Computed values

| Formula | Functional | Remark | Adsorption energy from the free atom (negative if bound) [eV] |
|---|---|---|---|
| a single C adatom on Mo(211) | RPBE | not checked against measurements | -7.130 |
| a single Bi adatom on Au(100) | r2SCAN+rVV10 | this method missed its lab check on metal adatoms | -3.466 |
| isolated Ti atom adsorbed on 1L-WS2 at +3% biaxial strain | PBEsol | the same calculation in r2SCAN+rVV10 missed its lab check on metal adatoms; a closer site of lower spin may have been missed | -2.667 |
| single Mn adatom on clean MgO(100) | r2SCAN+rVV10 | this method missed its lab check on metal adatoms | -0.977 |
| single Si atom adsorbed on Rh(110) | PBEsol | not checked against measurements | -7.071 |
| a single Ta adatom on W(110) under 3% of biaxial compression | r2SCAN+rVV10 | this method missed its lab check on metal adatoms | -7.259 |
| single Mn atom adsorbed on Hf(0001) | r2SCAN+rVV10 | this method missed its lab check on metal adatoms; the adatom is metastable, as it's lower once it enters or rearranges the surface; the slab's magnetism may be an artefact | -3.236 |
| isolated Ti_ad on Ag(111) (biaxial tension, ε = 3%) | RPBE | the same calculation in r2SCAN+rVV10 missed its lab check on metal adatoms | -2.173 |
| a single Os adatom on Ru(10-10) | PBEsol | the same calculation in r2SCAN+rVV10 missed its lab check on metal adatoms; functionals disagree on its spin | -7.793 |
| a single Ag adatom on bare β-Si3N4(0001) | PBEsol | the same calculation in r2SCAN+rVV10 missed its lab check on metal adatoms; it lies within the top layers, so is no ordinary adatom; the surface is metastable, as it has a lower form | -2.422 |
| single Ta adatom on monolayer h-BN under 1.5% of biaxial tension | HSE06+D3(BJ)//r2SCAN+rVV10 | the same calculation in r2SCAN+rVV10 missed its lab check on metal adatoms; functionals disagree on its spin | -0.706 |
| single Cu atom adsorbed on Os(0001) | RPBE | the same calculation in r2SCAN+rVV10 missed its lab check on metal adatoms | -2.980 |